DFT results

Calculations on the NV⁻ defect in diamond containing 1.1% carbon-13 and strained by (+2, −2, −2)% with VASP (PBE) and PyCCE yield a C-13 Fermi contact constant A_FC at C1 of 85.8 MHz, a nuclear-spin quantum memories per color center of 0.331, a spin dephasing time T_2* of 2.30 µs and a transverse relaxation time T_2 of 0.887 ms.
Calculations on the singly negative NV centre in zinc-blende SiC with back-site tin and a nuclear spin bath of 1.9% ¹³C and 1.8% ²⁹Si with VASP (PBE) and PyCCE yield a C-13 Fermi contact constant A_FC at C1 of 60.1 MHz, a nuclear-spin quantum memories per color center of 0.325, a spin dephasing time T_2* of 2.59 µs and a transverse relaxation time T_2 of 1.72 ms.